We ran r2SCAN on Sr2Pd2Ag (P4/mbm, No. 127) and found that its cell volume per atom is 24.7 Å³/atom.
When HgB2C8N8 (P-3m1) is calculated with MACE-MPA-0+D3(BJ) (machine-learned potential), the cell volume per atom is 18.8 Å³/atom.
We ran PBEsol on Tl2MnSnCl6 (R-3) (remark: not the ground state) and found that its cell volume per atom is 27.5 Å³/atom.
When B3AlNAs2P (Amm2, No. 38) is calculated with GFN1-xTB (tight binding), the cell volume per atom is 12.6 Å³/atom.
We ran SOGGA11 on LuScMnFe3C4 (C2, No. 5) and found that its cell volume per atom is 11.1 Å³/atom.
When Ac4Se2TeSH4 (C2/m, No. 12) is calculated with r2SCAN, the cell volume per atom is 22.6 Å³/atom.
When cobalt metastannate (CoSnO3) (R-3, No. 148) is calculated with r2SCAN, the cell volume per atom is 11.4 Å³/atom.
When TaSi2C3 (P3m1, No. 156) is calculated with r2SCAN, the cell volume per atom is 11.0 Å³/atom.
We ran r2SCAN+rVV10 on LaScCo2GeSi (Imm2, No. 44) and found that its cell volume per atom is 18.1 Å³/atom.
We ran SevenNet-l3i5 (machine-learned potential) on Ga2AlN2P (C2, No. 5) and found that its cell volume per atom is 14.0 Å³/atom.
We ran PET-OMat-S (machine-learned potential) on NaLiMn3Te4 (Cm, No. 8) and found that its cell volume per atom is 30.0 Å³/atom.
When Ti6CoCu5 (Cmm2, No. 35) is calculated with MACE-MPA-0 (machine-learned potential), the cell volume per atom is 14.3 Å³/atom.
We ran PBEsol on Zr4TaN4 (I4/m, No. 87) and found that its cell volume per atom is 12.7 Å³/atom.
We ran PET-MAD-S 1.6+D3(BJ) (machine-learned potential) on Li2BaSrSb2 (P-3m1, No. 164) and found that its cell volume per atom is 29.2 Å³/atom.
We ran HSE06 on Cs3La3Te5S (Cm, No. 8) and found that its cell volume per atom is 41.9 Å³/atom.
When Mg3SiGe (Pmc2_1, No. 26) is calculated with r2SCAN, the cell volume per atom is 19.4 Å³/atom.
We ran r2SCAN on RhPtGe2 (Pmn21) and found that its cell volume per atom is 15.7 Å³/atom.
We ran PBEsol on La5PtZn4 (P4/mmm, No. 123) and found that its cell volume per atom is 24.8 Å³/atom.
When CsGeSb (Cmc2_1, No. 36) is calculated with HSE06, the cell volume per atom is 36.4 Å³/atom.
We ran rMS-RPBEl on Sc3Zn4SnSi (P-6, No. 174) and found that its cell volume per atom is 17.9 Å³/atom.
When PbCd3Se2Te2 (Amm2, No. 38) is calculated with r2SCAN, the cell volume per atom is 32.7 Å³/atom.
When ZnAlNO (Pca2_1, No. 29) is calculated with MACE-MPA-0 (machine-learned potential), the cell volume per atom is 11.4 Å³/atom.
We ran EAM (force field) on NiPd7Cu2 (Amm2, No. 38) and found that its cell volume per atom is 13.9 Å³/atom.
We ran r2SCAN+D3(BJ) on Mg2Cd2S3Te (P3m1) and found that its cell volume per atom is 25.9 Å³/atom.